pyrochlore Y₂Hf₂O₇ (Fd3̄m, no. 227), gap: own, wavelength: 589, thickness: 500 | r2SCAN with independent particles and PBE0's gap, at 589 nm | real part of the refractive index at 589 nm (provided the direct gap exceeds the photon energy): 1.965 | birefringence at 589 nm (if below the direct band gap): 0.000
Na2ZrSe3 (C2/m), gap: HSE06, wavelength: 589, thickness: 500 | r2SCAN with independent particles and HSE06's gap, at 589 nm | real part of the refractive index at 589 nm (provided the direct gap exceeds the photon energy): 2.975 | birefringence at 589 nm (if below the direct band gap): 0.363
MgAl₂GeN₄ (Pmn2₁, no. 31), gap: HSE06, wavelength: 589, thickness: 500 | r2SCAN with independent particles and HSE06's gap, at 589 nm | real part of the refractive index at 589 nm (provided the direct gap exceeds the photon energy): 2.08 | birefringence at 589 nm (if below the direct band gap): 0.033
Ca₂Hf₃O₈ (C2/m, no. 12), gap: HSE06, wavelength: 589, thickness: 500 | r2SCAN with independent particles and HSE06's gap, at 589 nm | real part of the refractive index at 589 nm (provided the direct gap exceeds the photon energy): 1.91 | birefringence at 589 nm (if below the direct band gap): 0.089
beta-NaFeO2-type LiGaS₂, gap: G0W0, wavelength: 589, thickness: 500 | r2SCAN with independent particles and G0W0's gap, at 589 nm | real part of the refractive index at 589 nm (provided the direct gap exceeds the photon energy): 2.14 | birefringence at 589 nm (if below the direct band gap): 0.017
CoTi2O5 (Cmcm), gap: HSE06, wavelength: 589, thickness: 500 | r2SCAN+U with independent particles and HSE06's gap, at 589 nm | real part of the refractive index at 589 nm (provided the direct gap exceeds the photon energy): 2.30 | birefringence at 589 nm (if below the direct band gap): 0.132
LiMnTiO₄ (Imma, no. 74), gap: HSE06, wavelength: 589, thickness: 50 | r2SCAN+U with independent particles and HSE06's gap, at 589 nm | real part of the refractive index at 589 nm (provided the direct gap exceeds the photon energy): 2.22 | birefringence at 589 nm (if below the direct band gap): 0.255
Ba₃ZnTiWO₉ (P3m1, no. 156), gap: own, wavelength: 589, thickness: 500 | r2SCAN with independent particles and r2SCANh's gap, at 589 nm | real part of the refractive index at 589 nm (provided the direct gap exceeds the photon energy): 2.233 | birefringence at 589 nm (if below the direct band gap): 0.038
CaFeO2 (P-421m), gap: own, wavelength: 589, thickness: 500 | r2SCAN+U with independent particles and r2SCAN+U's gap, at 589 nm | real part of the refractive index at 589 nm (provided the direct gap exceeds the photon energy): 2.28 | birefringence at 589 nm (if below the direct band gap): 0.211
NaGeN (P6₃mc, no. 186), gap: own, wavelength: 589, thickness: 500 | r2SCAN+rVV10 with independent particles and r2SCAN+rVV10's gap, at 589 nm | real part of the refractive index at 589 nm (provided the direct gap exceeds the photon energy): 2.84 | birefringence at 589 nm (if below the direct band gap): 0.331
La₃YO₆ (R3̄, no. 148), gap: HSE06, wavelength: 589, thickness: 500 | r2SCAN with independent particles and HSE06's gap, at 589 nm | real part of the refractive index at 589 nm (provided the direct gap exceeds the photon energy): 1.965 | birefringence at 589 nm (if below the direct band gap): 0.009
RbPbIO₆ (P6₃22, no. 182), gap: own, wavelength: 589, thickness: 500 | r2SCAN with independent particles and r2SCANh's gap, at 589 nm | real part of the refractive index at 589 nm (provided the direct gap exceeds the photon energy): 1.86 | birefringence at 589 nm (if below the direct band gap): 0.122
monoclinic HfO₂ (P2₁/c, no. 14), gap: HSE06, wavelength: 589, thickness: 500 | r2SCAN with independent particles and HSE06's gap, at 589 nm | real part of the refractive index at 589 nm (provided the direct gap exceeds the photon energy): 2.10 | birefringence at 589 nm (if below the direct band gap): 0.075
KSbB₂O₆ (Cc, no. 9), gap: HSE06, wavelength: 589, thickness: 500 | r2SCAN with independent particles and HSE06's gap, at 589 nm | real part of the refractive index at 589 nm (provided the direct gap exceeds the photon energy): 1.68 | birefringence at 589 nm (if below the direct band gap): 0.085
Ba₂Nb₂O₇ (Cmcm, no. 63), gap: own, wavelength: 589, thickness: 500 | r2SCAN with independent particles and r2SCANh's gap, at 589 nm | real part of the refractive index at 589 nm (provided the direct gap exceeds the photon energy): 2.20 | birefringence at 589 nm (if below the direct band gap): 0.104
ZnInGaSe₄ (I4̄, no. 82), gap: own, wavelength: 589, thickness: 500 | r2SCAN with independent particles and r2SCANh's gap, at 589 nm | real part of the refractive index at 589 nm (provided the direct gap exceeds the photon energy): 2.75 | birefringence at 589 nm (if below the direct band gap): 0.005